At the DFT (r2SCAN) level, the neutral S vacancy (Vac_S) (4-fold site) in V4PS8 in F-43m (26-atom supercell, referenced to the pure elements) (remark: doubtful: it includes the strain energy of another functional's geometry) shows a formation enthalpy of 1.34 eV.
At the DFT-PBEsol level, a neutral In-on-Y antisite (In_Y) (14-fold site) in Y6RhIn2 in P-62m (27-atom supercell, referenced to the pure elements) shows a formation enthalpy of -0.50 eV.
According to vdW-DF2, the neutral B vacancy (V_B) (site 2 of 2) in InAl3B2P6 in P1 (24-atom supercell, referenced to the pure elements) has a formation enthalpy of 0.81 eV.
According to OFR2, a neutral Zn-on-La antisite (Zn_La) (12-fold site) in La3ScZn4 in P4/mmm (32-atom supercell, referenced to the pure elements) (remark: doubtful: it includes the strain energy of another functional's geometry) has a formation enthalpy of 0.66 eV.
According to PET-OMat-S (machine-learned potential), the neutral Si vacancy (V_Si) in NpSi2 in C2/c (Si-rich case, periodic cell with 24 atoms) has a formation enthalpy of 0.49 eV.
At the N12 level, neutral Cu in an interstitial position (Cu_i) in ZrVO4 in P2/c (24-atom supercell, referenced to the pure elements) (remark: doubtful: it includes the strain energy of another functional's geometry) shows a formation enthalpy of 2.88 eV.
At the rev-vdW-DF2 level, a neutral Te-on-Pd antisite (Te_Pd) in TiPdTe4 in P-3m1 (24-atom supercell, referenced to the pure elements) (remark: doubtful: it includes the strain energy of another functional's geometry) shows a formation enthalpy of 1.96 eV.
According to DFT-PBEsol, a neutral Ru-on-Cu antisite in SrRuCuO5 in C2/c (32-atom cell, from the pure elements) has a formation enthalpy of -1.05 eV.